At the PBEsol on r2SCAN+rVV10 geometries level, a short-circuited Ru(0001)/Hf0.5Zr0.5O2(111)/Ru(0001) capacitor with a polar Pca2_1 film (6 cation planes thick, ordered alloy, hcp Ru strained to fit the film, abrupt single-domain model, polarization counted from cubic fluorite, with Ge in place of all the outermost cations at its top interface, polarized away from the top interface) (remark: not checked against measurements) shows an out-of-plane electric field in the film (negative if it opposes the polarization) of -2.5 MV/cm.

According to transition-state theory with Eckart tunneling on PW6B95-D3(BJ)//ωB97X-D3(BJ), the gas-phase abstraction Co(Me-amd)2 + CH3 → Co(CH3NC(CH3)NCH2)(Me-amd) + CH4 (Me-amd: N,N'-dimethylacetamidinate) (remark: not checked against measurements) has a log10 of the rate constant in cm³ molecule⁻¹ s⁻¹ (100 °C, high-pressure limit) of -18.8, a log10 of the rate constant in cm³ molecule⁻¹ s⁻¹ (200 °C, high-pressure limit) of -17.8, a log10 of the rate constant in cm³ molecule⁻¹ s⁻¹ (300 °C, high-pressure limit) of -17.1 and a log10 of the rate constant in cm³ molecule⁻¹ s⁻¹ (400 °C, high-pressure limit) of -16.5.

According to DD-PBE0 on HSE06 geometries, the P(Si)–B(Si) complex in sinoite (Si2N2O) (charge -1, spin 1/2, about C1 symmetry, nucleus: N with 3 Si at 1.71 to 1.75 Å, 3.03 Å from the atom with the most spin) (remark: this charge is never the stable one) has an isotropic ¹⁴N hyperfine coupling a of 17.2 MHz, an axial ¹⁴N hyperfine coupling b (A∥ = a + 2b) of 1.51 MHz, a quadrupole coupling eQVzz/h of ¹⁴N of -2.38 MHz and a net spin on the atom (in its Voronoi cell) of 0.049 electrons.

At the r2SCAN with HSE06 band edges level, Ag(B) in cubic BAs (with the pure elements as reservoirs) (remark: not checked against measurements) shows a formation energy with Fermi level in mid gap of 4.20 eV and a most stable charge with Fermi level in mid gap of 0.00 e.

According to r2SCAN+rVV10, a Hf atom (in C8H25HfN4; bonded to 4 N, and to O and N of the surface) of reacted Hf(NMe2)4 (turned into C8H25HfN4 (with H from the slab, on N and O)) on monoclinic HfO2(001) after amination, with bridge-bonded NH2 at 3.8 nm⁻² and bridge-bonded OH at 3.8 nm⁻² (coverage 0.95 per nm²) (remark: the surface is metastable, as it has a lower form; other products may be lower) has a shortest bond length Hf-N of 2.08 Å, a longest bond length Hf-N of 2.43 Å, a bond length Hf-O (to the surface) of 2.27 Å, a bond length Hf-N (to the surface) of 2.29 Å and a height above the adsorbate-free surface's top heavy atom of 1.9 Å.

At the ωB97M-V/C-PCM//B3LYP-D4 level, the aqueous cleavage of the Si-H bond of Si(OSiH3)(SiH3)2-H (a cluster model of silicon's native oxide) by F⁻ with NH4⁺ (3 further explicit waters, etchant at 1 mol/L, its parts already together, associative path) (remark: this method missed its lab check; no saddle was found, so a constrained structure stands in for it) shows a Gibbs energy of the first transition state relative to the separated reactants (Si-F forms, 25 °C) of 58.7 kJ/mol.

At the r2SCAN molecular dynamics level, one impact of a neutral 25 eV Ne atom on reconstructed β-Si3N4(0001) without any termination (incident along the normal, on a line that passes 1.78 Å from N 0.8 Å below the top and 0.46 Å from Si 1.9 Å below the top, slab at 0 K, depths below the host's highest atom, negative above it) (remark: one trajectory, not a mean) shows a gain in potential energy (at 30.4 fs) of 10.20 eV, a gain in potential energy (at 39.2 fs) of 13.25 eV, a gain in potential energy (at 48 fs) of 13.52 eV, a gain in potential energy (at 57.5 fs) of 11.58 eV, a gain in potential energy (at 66.6 fs) of 10.90 eV and a gain in potential energy (at 75.5 fs) of 10.27 eV.

According to LAK with a full core hole on r2SCAN geometries, an O atom (of a hydroxyl; neighbours Zn at 1.99 Å (which has 4 O), Ga at 2.05 Å (6 O), Zn at 2.08 Å (5 O); H at 0.969 Å; 0.97 Å from the defect) at interstitial H (charge +1; as a hydroxyl; nearest metals Zn at 2.3 Å, Ga at 2.5 Å, Zn at 2.5 Å, In at 2.7 Å and Ga at 2.9 Å) in amorphous In-Ga-Zn oxide (In:Ga:Zn = 2:1:2) (1 eV broadening, energy scale calibrated to ZnO's measured peak) (remark: not checked against measurements; a learned potential made the glass) has a peak cross-section of the O K-edge absorption (1st of 3 peaks) of 1.10 Mb, a peak cross-section of the O K-edge absorption (2nd of 3 peaks) of 0.80 Mb and a peak cross-section of the O K-edge absorption (3rd of 3 peaks) of 0.50 Mb.

According to G0W0@ωB97X-D3(BJ)//ωB97X-D3(BJ), gaseous SiH(NHMe) (name: hydrido(methylamido)silicon) has a binding energy of occupied level 7 (counted from the highest, with levels of like energy grouped) of 17.7 eV.

According to RPBE//rev-vdW-DF2, the reaction AlHI* → AlH* + I* on Al/Cu-terminated θ-CuAl2(101) has an activation barrier from the adsorbed reactant of 0.37 eV.

According to r2SCAN+rVV10, the reaction C2H5* → H* + C2H4(g) (β-hydride elimination; the group's β H atom goes to a surface Sb atom that is three or more bonds from its site) at two bonded surface atoms (In-C2H5 and bare Sb) on otherwise clean InSb(110) (1.80 nm² cell) (remark: the initial surface has a lower form) has a zero-point correction to the reaction energy (to the separated products) of -0.18 eV.

According to DD-PBE0 on HSE06 geometries, the Mg(Zn)–Ag(Zn) complex in ZnO (charge 0, spin 1/2, about C1 symmetry) has a net spin on all the Ag atoms of 0.44 electrons, a net spin on all the Mg atoms of 0.00 electrons, a net spin on all the O atoms of 0.54 electrons and a net spin on all the Zn atoms of 0.02 electrons.

According to PBEsol on rescaled r2SCAN geometries, a free-standing [001] nanowire (d = 1.51 nm) of NiSi [Pnma] (84 atoms per repeat, as Ni42Si42, 300 K, current along the wire) (remark: not checked against measurements; partly reconstructed from the ideal cut) has a ballistic conductance of 4.90 G₀, a ballistic conductance per cross-sectional area of 0.213 ×10¹⁵ S/m², a ratio to the bulk's ballistic conductance per area of 0.416 and a ratio to the bulk's conductivity (at the same constant relaxation time) of 0.104.

According to HSE06 (partly with r2SCAN force constants) + T-matrix, Bi(Ga) in β-Ga2O3 (octahedral Ga site, neutral) (remark: not checked against measurements) has a lowest resonant phonon-scattering frequency (sharp or broad, from the scattering phase shifts) of 1.5 THz.

At the optB88-vdW on rev-vdW-DF2 geometries level, an ordered monolayer of the carboxylic acid C9H18O2 (R-COOH → RCOO* + ½ H2, R = octyl) on unfunctionalized RuAl(110) (3.19 molecules per nm², 2 per cell) (remark: not checked against measurements; r2SCAN+rVV10's magnetism here may be an artefact; noisy by about 0.05 eV) shows a work function of the uncoated surface of 4.92 eV.

At the LAK ΔSCF on r2SCAN geometries level, an N atom (bonded to 6 Ti at 2.05 to 2.11 Å; 3.0 Å from the defect's centre; 1.1 Å into the electrode from the electrode's outer plane that the polarization points towards) at F on N's site (1.0 Å into the electrode from the electrode's outer plane that the polarization points towards) in a stack of orthorhombic Hf0.5Zr0.5O2 sandwiched between two TiN(111) electrodes with 5.6 extra O/nm² (remark: atoms' shifts narrowly missed their lab check; one small model of the interface; the oxide has a head-to-head domain wall) shows a core-level N 1s binding-energy shift (relative to the same atom without the defect) of 0.25 eV.